Calculated properties

* Al₄AuRu₃ in Pmmm, #47: r2SCAN-L density of states within about 0.4 eV of the Fermi level 0.261 states/eV per atom
* Mg3Pd4Al2 in P-3m1: DFT-r2SCAN lattice constant a 4.370 Å, lattice constant c 8.376 Å, density 6.623 g/cm³, mean distance to the nearest neighbour 2.661 Å, shortest distance between two atoms 2.648 Å
* pyrochlore-type indium disilicate, cobalt incorporated on the indium sublattice, 1 in 8: DFT-r2SCAN substitution energy 2.24 eV
* MnBSi in P21/m, (010) surface, 5.7 Å film: mBEEF (remark: doubtful) density of states within about 0.2 eV of the Fermi level 0.333 states/eV per atom, spin polarisation near the Fermi level -12.54 %, largest spin moment on one atom 2.757 μB
* Ga₂SrYZn₂(112̄0) surface in P3̄m1, #164, 4.4 Å film: r2SCAN+SOC (remark: doubtful) density of states within about 0.2 eV of the Fermi level 0.621 states/eV per atom
* Bi₂SnZn in I4̄2d, #122, lead incorporated on the tin sublattice, 1 in 8: DFT-PBEsol substitution energy 0.33 eV
* BiHfO₆Sr₂(010) surface in P2₁/c, #14, 11.9 Å film: DFT-r2SCAN mean distance to the nearest neighbour 2.118 Å, distance between the film's outermost nuclei 10.89 Å, shortest distance between two atoms 1.895 Å
* BaGeIn in P3m1, #156, neutral indium vacancy, 27-atom cell, from the pure elements: PET-OMat-S (machine-learned potential) formation energy 0.79 eV
* PtTaZn₂ in P4mm, #99, tungsten incorporated on the tantalum sublattice, 1 in 8: HSE03 density of states within about 0.4 eV of the Fermi level 0.257 states/eV per atom
* CoGaNbRh(110) surface in F4̄3m, #216, 6.4 Å film: BEEF-vdW density of states within about 0.2 eV of the Fermi level 0.785 states/eV per atom, largest spin moment on one atom 0.002 μB
* L12 NbRu₃, hafnium incorporated on the niobium sublattice, 1 in 8: r2SCAN+SOC density of states within about 0.4 eV of the Fermi level 1.085 states/eV per atom
* LaNiSb(112̄0) surface in P6₃/mmc, #194, 6.5 Å film: MACE-MPA-0 (machine-learned potential) surface energy 1.06 J/m2
* FHMgO in Pnma, #62, phosphorus incorporated on the oxygen sublattice, 1 in 8: DFT-HSE06 substitution energy 7.14 eV
* HfMoNb in P4/nmm, #129: PBEsol+DMFT calculated band gap 0.00 eV
* Ti2Co in I4/mmm: DFT-PBEsol (remark: doubtful: it relaxed to a cell whose proportions differ from the given one's by over 8%) density of states within about 0.4 eV of the Fermi level 1.021 states/eV per atom, spin polarisation near the Fermi level 0.87 %, largest spin moment on one atom 0.300 μB
* HfO2 in P42/nmc, (101) surface, 14.6 Å film: r2SCAN+D3(BJ)-ATM electron affinity 2.27 eV [experiment: HfO2 (phase not stated): electron affinity = 2.5 eV]